amorphous Al2O3 with 7.2 OH per nm², surface Al atom (bonded to 4 O, and to O of the adsorbate; 1.1 Å below the adsorbate-free surface's top heavy atom) beside intact adsorbed Hf(MeCp)2Me(OMe), coverage 0.45 per nm² by r²SCAN ΔSCF on r²SCAN+rVV10 geometries (remark: its lab check passed, but had no case like this; one small patch, and a learned potential made the glass; the surface is metastable, as it has a lower form; its calibration, in a metal, may not carry over; a bond of the surface opens) => Al 2p3/2 core ionization energy (relative to the vacuum level of the surface with no adsorbate, calibrated using one experimental peak) 79.48 eV
bare AlN(10-10) surface, surface Al atom (bonded to 3 N, and to C of the adsorbate; 0.1 Å above the adsorbate-free surface's top heavy atom) beside reacted AlMe2(OiPr) (split into C4H10AlO (on Al and N) and CH3 (on Al)), adsorbed at an areal density of 0.59/nm² by r²SCAN ΔSCF on r²SCAN+rVV10 geometries (remark: its lab check passed, but had no case like this; its calibration, in a metal, may not carry over; other products may be lower) => Al 2p3/2 core ionization energy (relative to the vacuum level of the surface with no adsorbate, calibrated using one experimental peak) 77.47 eV